Computed values

* BaGe2SeS4 [C2]: r2SCANh calculated smallest direct band-gap energy Eg,dir 3.58 eV, mass density 3.88 g cm⁻³, signed distance to the hull of all other phases (positive above) 44 meV/atom
* HfZrI6 [P-62m]: HSE06 calculated smallest direct band-gap energy Eg,dir 0.52 eV
* Li2Be(CO3)2 [P1]: HSE06 calculated smallest direct band-gap energy Eg,dir 7.28 eV, mass density 2.20 g cm⁻³
* RbSrSb [P4/nmm]: HSE06 calculated smallest direct band-gap energy Eg,dir 1.85 eV
* RbYTe2 [P63/mmc]: HSE06 calculated smallest direct band-gap energy Eg,dir 2.92 eV
* Ra2PdTeO6 [Fm-3m]: r2SCAN calculated smallest direct band-gap energy Eg,dir 0.44 eV
* Nb2Br7F3 [P-1]: r2SCAN+rVV10 calculated smallest direct band-gap energy Eg,dir 2.02 eV
* In2SiS4 [I-4]: HSE06 calculated smallest direct band-gap energy Eg,dir 2.55 eV